We ran r²SCAN on Ni<sub>3</sub>Ir<sub>2</sub>Zn in P-1 and found that its total magnetic moment per atom is 0.44 μB/atom.
When V<sub>2</sub>WZn in P4/mmm is calculated with r²SCAN, the average volume per atom is 14.2 Å^3/atom.